With r2SCAN, we obtain for the bismuth copper molybdenum oxide BiCuMo2O8 in P1 an Eg (r2SCAN, no SOC) of 0.98 eV.

With r2SCAN, we obtain for ZnScInS3 in Cmcm an Eg (r2SCAN, no SOC) of 1.60 eV.

With r2SCAN, we obtain for the calcium actinium technetium nitride CaAcTcN4 in P21/m an Eg (r2SCAN, no SOC) of 1.88 eV.

With r2SCAN, we obtain for SbI3Br2Cl6 in P-1 an Eg (r2SCAN, no SOC) of 1.33 eV.

Calculations on C6PF15 in R-3 with r2SCAN yield an Eg (r2SCAN, no SOC) of 5.24 eV.

With r2SCAN, we obtain for C12H10O12Pb3 in C2/c an Eg (r2SCAN, no SOC) of 4.39 eV.

With r2SCAN, we obtain for C12H6O2Br4 in C2 an Eg (r2SCAN, no SOC) of 3.28 eV.

Calculations on RbNa3Au2Sb2 in Pm with r2SCAN yield an Eg (r2SCAN, no SOC) of 0.60 eV.

Calculations on X2-Sc2SiO5 in C2/c with r2SCAN yield an Eg (r2SCAN, no SOC) of 5.08 eV.

Calculations on C26H38Cl2N2O4Ru2 in P-1 with r2SCAN yield an Eg (r2SCAN, no SOC) of 2.22 eV.

Calculations on the potassium cadmium oxide K6Cd2O5 in Cm with r2SCAN yield an Eg (r2SCAN, no SOC) of 1.56 eV.

Calculations on the strontium calcium silver antimonide SrCaAgSb in F-43m with r2SCAN yield an Eg (r2SCAN, no SOC) of 0.15 eV.